Compound; Case; Functional; Remark; E_seg vs. substitutional solute in bulk Cu (E_seg < 0: segregation favored) [eV]
fcc Cu symmetric tilt Σ5 (310)/[001] GB with La solute; substituting for Cu 1.6 Å from the boundary plane, one solute atom per 0.81 nm²; r2SCAN; this method missed its lab check; -1.76